First-principles data

1. Fe2Co3Ga (space group P-3m1): r2SCAN shortest Fe–Co bond length 2.42 Å, shortest Co–Ga bond length 2.46 Å
2. CoSO4F (space group P-1, #2): r²SCAN+U elastic constant C45 -24.1 GPa, elastic constant C46 -1.1 GPa, elastic constant C56 4.4 GPa
3. Mn4NbHf3 (space group Pmmm, #47): r2SCAN mean Bader charge on hafnium atoms 1.03 e, mean Bader charge on niobium atoms 0.34 e, mean Bader charge on manganese atoms -0.86 e
4. In3RhY4 (space group P4/mmm, #123): r2SCAN mean imaginary dielectric constant ε₂ due to interband transitions at wavelengths of 800 to 2500 nm 32
5. AuCuSb2 (space group Amm2, #38): r2SCAN (remark: metallic, and in good metals electrons carry most of the heat) Wiedemann–Franz electronic thermal conductivity at 300 K 51 W m-1 K-1, bulk/shear modulus ratio 3.18, longitudinal sound velocity 3.25 km s⁻¹, vt 1.53 km s⁻¹, mean acoustic wave velocity 1.72 km s⁻¹, ΘD 180 K, theoretical minimum κL 0.43 W m-1 K-1
6. ordered BeSnAs1.5P0.5 (space group C2, #5): r2SCAN Bader volume averaged over Be sites 2.6 Å³, Bader volume averaged over Sn sites 23.2 Å³, Bader volume averaged over As sites 30.7 Å³, Bader volume averaged over P sites 29.3 Å³
7. La2BaO4 (space group C2/c, #15): r2SCAN n(O 2p) per atom summed over filled states 4.9, mean energy of the filled oxygen 2p states measured from the valence band edge -1.12 eV
8. La4Cu (space group I4/m): r2SCAN mean Bader charge on lanthanum atoms 0.38 e, mean Bader charge on copper atoms -1.52 e
9. CaB2S3O13 (space group P2_1/m, #11): r2SCAN shortest B–O bond length 1.41 Å, shortest S–O bond length 1.43 Å, shortest Ca–O bond length 2.38 Å
10. HfMnLi2S4 (space group P2/m, #10): r²SCAN shifted to the HSE06 gap refractive index in the long-wavelength limit 2.55, electronic dielectric constant 6.51, n at 589 nm 2.81, optical anisotropy Δn in the long-wavelength limit 0.230, refractive-index anisotropy at 589 nm 0.430, direct optical absorption onset E_onset at 1 μm⁻¹ 2.22 eV
11. AlMn8Ta3 (space group P3m1, #156): r2SCAN V/N 13.7 Å^3/atom
12. FeRbBr3 (space group C2/c, #15): r²SCAN+U+rVV10 shifted to the HSE06 gap direct optical absorption onset E_onset at 1 μm⁻¹ 3.92 eV, theoretical optical absorption onset relative to Eg 0.13 eV, direct optical absorption onset E_onset at 10 μm⁻¹ 4.62 eV, α_dir(589 nm) 0.00 per μm, η_max of an ideal 0.5 μm thick solar cell (direct transitions only) 0.1 %
13. Ru2LaSiAs (space group I4mm, #107): r2SCAN unscreened Drude plasma energy 3.98 eV, lowest unscreened intraband plasma energy over electric-field directions 3.21 eV, lowest bulk plasmon energy 15.64 eV, fraction of incident sunlight absorbed by an opaque specimen 52 %, VLT (10 nm film) 28 %, width of the photon-energy range with hyperbolic dispersion 0.00 eV
14. Ni9Mg2Pr (space group R-3m, #166): r2SCAN g(EF) 0.68 per eV per atom
15. Ga2Cu2MgLa (space group P-3m1, #164): r2SCAN imaginary part of the interband dielectric function at 3 eV 12, imaginary part of the interband dielectric function at 5 eV 7.8
16. ThSrNa2Cl8 (space group P2/m, #10): r²SCAN+rVV10 E_f -2.45 eV atom⁻¹